Calculations on H as a dilute alloying solute in Nb10C7 (C2/m) with DFT (r2SCAN) yield a heat of solution of hydrogen on the carbon sublattice of -0.26 eV, a C-site substitutional solution enthalpy of H at solute saturation of 0.22 eV and a volume change per H atom substituting for C of -2.9 Å³. Calculations on In36PdTe17Se18 (P3m1) with r2SCAN+rVV10 yield a modulus of rigidity (G) of 14 GPa and an E-modulus of 35 GPa. With DFT (r2SCAN), we obtain for the (221) surface plane of Pd3Zr (Pm-3m) a surface formation energy of 1.86 J/m^2. Calculations on CuMg2InS4 (Pmn21) with DFT (r2SCAN) yield a bulk modulus K of 65 GPa.